Within r2SCAN meta-GGA, glaserite-type K3NaMo2O8 [P-3m1, no. 164] is found to have an energy separation ΔE to the next valence band of 0.00 eV.

indium sulfide [C2/m, no. 12] was studied in r2SCAN meta-GGA, where its energy separation ΔE to the next valence band equals 0.00 eV.

TiPN3 [P-1, no. 2] was studied in r2SCAN meta-GGA, where its energy separation ΔE to the next valence band equals 0.69 eV.

C26H34N2O4 [P-1] was studied in r2SCAN+rVV10, where its energy separation ΔE to the next valence band equals 0.03 eV.

Rb2AgAsS4 [P-1, no. 2] was studied in r2SCAN+rVV10, where its energy separation ΔE to the next valence band equals 0.02 eV.

Tl2YAcS4 [P2/m, no. 10] was studied in r2SCAN+rVV10, where its energy separation ΔE to the next valence band equals 0.61 eV.

Within r2SCAN+rVV10, calcium selenogallate [Cccm, no. 66] is found to have an energy separation ΔE to the next valence band of 0.00 eV.

Within r2SCAN meta-GGA, Ca5VN5 [Pbcm] is found to have an energy separation ΔE to the next valence band of 0.00 eV.